Computed values

a-InGaO (In:Ga = 1:2), In atom (bonded to 6 O; 3.30 Å from the defect) at an O vacancy holding one H (charge +1; as H on metal; the missing O was bonded to 1 In and 3 Ga; nearest metals Ga at 1.9 Å, Ga at 1.9 Å, Ga at 2.2 Å, In at 2.3 Å and Ga at 3.4 Å) by HSE06 on r²SCAN geometries (remark: such values missed their lab check, which had only other elements; a learned potential made the glass) → quadrupole coupling C_Q of ¹¹⁵In -145 MHz
F-terminated α-Al₂O₃(0001) (10.2 F/nm²), reaction Al* + 3 F* + 2 iPrOH(g) → Al vacancy + AlF(OiPr)2(g) + 2 HF(g) at a top Al atom (originally bonded to 3 F and 3 O), with surface reconstruction, 1.37 nm² surface cell by r²SCAN+rVV10 (remark: this method missed its lab check on which materials etch; the surface has many rebuilt forms, and lower ones may exist) → overall reaction energy per atom removed 5.76 eV
alpha-quartz O₂Si (No. 154), Cuᵢ–Zr_Si, charge +2, spin 1/2, about C1 symmetry, nucleus: Cu with 4 O at 1.88 to 2.28 Å, part of the defect and with the most spin by HSE06 (remark: transition-metal guests' couplings missed their lab check; much of the isotropic part may be the PAW potential's error; the orbital term is left out, and may be large) → isotropic ⁶³Cu hyperfine coupling a -12.8 MHz
a-InGaZnO₄ at a low density of 4.75 g/cm³, O atom (neighbours Zn at 1.84 Å (which has 3 O), Ga at 1.86 Å (4 O), Zn at 2.00 Å (4 O)), pristine, quenched model 8, 1 eV broadening, energies calibrated against the measured ZnO peak by r²SCAN with a full core hole (remark: such values missed their lab check; a learned potential made the glass) → onset of the O K-edge absorption (where the cross-section reaches 0.25 Mb) 531.95 eV, centroid of the O K-edge absorption (over 528 to 548 eV) 538.50 eV, peak energy of the O K-edge absorption (1st of 4 peaks) 534.6 eV, peak energy of the O K-edge absorption (2nd of 4 peaks) 538.8 eV, peak energy of the O K-edge absorption (3rd of 4 peaks) 542.3 eV, peak energy of the O K-edge absorption (4th of 4 peaks) 547.0 eV
bare 4H-SiC(11-20), C atom (in C2H5; bonded to 2 H and C, and to Si of the surface) of reacted ZnEt2 (split into C2H5Zn (on C and Si) and C2H5 (on Si)), coverage 0.93 per nm² by r²SCAN on r²SCAN+rVV10 geometries (remark: other products may be lower) → Bader charge of C (ground state) -0.69 e, Bader charge of C (with the core hole, counting its charge) -1.37 e, adsorbate's gain of Bader electrons with the core hole (which overstates the charge transfer) 0.25
c-[CCH(O)CH₂CH₂CHCHCH₂CH₂]* + O* → c-[CCH(O)CH₂CH₂CCHCH₂CH₂]* + OH* on Ir(100) by r²SCAN+rVV10//rev-vdW-DF2 (remark: not checked against measurements) → reaction energy (each species adsorbed separately) -0.65 eV
monoclinic HfO₂, V_O–Sr_Hf, O site with 3 Hf ligands, mean bond length 2.08 Å, net spin moment 0 μB when the charge is +2 and 1 μB when it is +1, metastable geometry at charge +1 by HSE06 + one-dimensional multiphonon theory (remark: one charge is never the lowest (negative U); the carrier changes its orbital on the way; from an extrapolated curve; other routes probably dominate; such values missed their lab check badly, and real capture can be far faster) → direct multiphonon capture cross-section at 300 K (electron capture at charge +2) 3.5e-15 cm², direct multiphonon capture cross-section at 150 K (electron capture at charge +2) 4e-15 cm², direct multiphonon capture cross-section at 450 K (electron capture at charge +2) 3.2e-15 cm², direct multiphonon capture coefficient at 300 K (electron capture at charge +2) 3.2e-08 cm³/s, activation energy of the capture cross-section near 300 K (electron capture at charge +2) 0.00 eV
Si(100)-(2×1), with one F on each dimer atom, etch step F(g) → F (on the site's own Si), with the surface's Si-Si parted (the first reaction of F• near the Si-Si dimer bond of (*Si)2(*SiF)SiF; biaxially strained by -2%), 1.14 nm² cell by r²SCAN+rVV10 → length of the new Si-F bond in the product 1.60 Å
Mo (Im-3m), randomly placed Zn atoms on Mo sites, 12.0 per 100 lattice sites by r²SCAN on PBEsol geometries → density of states at the Fermi level 0.56 states/(eV atom)
H₂ dissociation (H₂* → 2 H*) on Ru(0001) with 5.9 preadsorbed C₂H₅ per nm², surface cell area 1.02 nm² by harmonic transition-state theory on optB88-vdW//rev-vdW-DF2 (remark: the same calculation in rev-vdW-DF2 missed its lab check on clean surfaces' barriers; no saddle, as the path falls straight to the products) → log10 of the backward rate constant in s⁻¹ (300 °C, per site at unit coverages) 6.2
ferroelectric o-phase (Pca21) Hf₀.₅Zr₀.₅O₂ (001) layer between two grounded W (110) contacts, 8 cation planes thick, ordered alloy, bcc W strained to fit the film, abrupt single-domain model, polarization counted from cubic fluorite, with Ta in place of all the outermost cations and 1/2 O added for each outermost cation at its top interface, at the bottom electrode by LDA on r²SCAN+rVV10 geometries (remark: the same calculation in r2SCAN+rVV10 missed its lab check; includes any change in the interface's bonding) → change in the electron barrier on polarization switching (pointing away from the electrode minus toward it) -0.47 eV
ordered Hf₀.₅Zr₀.₅O₂ (No. 7), Ti_Hf–Al_Zr, ordered alloy, lowest-energy configuration for each charge state by HSE06 (remark: the supercell may bias an open shell's anisotropy; not checked against measurements) → lowest principal value of the elastic dipole (positive if it expands the crystal) (charge -2, Fermi level at the valence band top) -7.3 eV, middle principal value of the elastic dipole (positive if it expands the crystal) (charge -2, Fermi level at the valence band top) -0.1 eV, highest principal value of the elastic dipole (positive if it expands the crystal) (charge -2, Fermi level at the valence band top) 4.7 eV